Calculated properties

Crystal	Symmetry	System	Functional	Remark	Result	observed
ordered W<sub>0.25</sub>Mo<sub>0.75</sub>Se<sub>0.75</sub>Te<sub>1.25</sub>	Pm	(001) in-plane biaxial strain of +3%	r2SCAN+D3(BJ)	-	longest Mo bond length in the first coordination shell 2.997 Å; ε<sub>zz</sub> (z normal to the (001) plane) -3.400 %	-
ordered Si<sub>0.5</sub>Ge<sub>0.5</sub>	P2<sub>1</sub>/m	(001) in-plane biaxial strain of +2%	GFN1-xTB (tight binding)	-	lowest zone-center optical phonon frequency (negative if imaginary) 71.51 cm⁻¹	-
ordered Sn<sub>0.7</sub>Si<sub>0.3</sub>	R3m	-	DFT-r2SCAN	doubtful: it includes the strain energy of another functional's geometry	heat of formation 0.1 eV atom⁻¹	-
AgAu<sub>2</sub>Pd	P-6m2	lattice parameters set to Au<sub>2</sub>AgIn values	DFT-PBE	-	computed energy band gap 0.0 eV	-
cubic perovskite BaO<sub>3</sub>Ti	-	-	B3LYP	-	computed energy band gap 3.6 eV	band gap = 3.41 eV (thermal gap from high-temperature equilibrium conductivity (above 600 C), conductivity minimum vs PO2)
Mo<sub>2</sub>N<sub>5</sub>Zr<sub>3</sub>	R-3m	pressure: 6 GPa	DFT-PBEsol	-	unit-cell parameter a 3.147 Å; c lattice constant 37.63 Å; D<sub>calc</sub> 8.266 g cm⁻³; average nearest-neighbor distance 2.198 Å; minimum distance from Mo to its nearest neighbors 2.177 Å; longest Mo bond length in the first coordination shell 2.180 Å	-
Cr<sub>4</sub>N<sub>5</sub>Nb	Immm	-	r2SCAN+rVV10	-	near-Fermi-level density of states (DOS, window half-width ≈ 0.2 eV) 0.197 states/eV per atom; near-E<sub>F</sub> spin polarization -16.72 %; largest single-site spin moment (m<sub>max</sub>) 2.770 μB	-
Co<sub>4</sub>TiW	F-43m	(111) in-plane biaxial strain of +2.25%, no out-of-plane cell relaxation	DFT-PBE	-	average nearest-neighbor distance 2.484 Å; minimum distance from Ti to its nearest neighbors 2.762 Å; longest Ti bond length in the first coordination shell 2.911 Å	-